Simulation summary

According to RPBE, interstitial oxygen at the asymmetric 35.4° Σ27 grain boundary (1 -4 1)/(-11 -4 5) in face-centred cubic rhodium (MLIP stability rank 18/146 (rank 1 most stable), solute coverage 1.09 atoms/nm²) (remark: not checked against measurements) has an E_seg relative to the most stable site in bulk Rh (negative if bound) of -1.37 eV.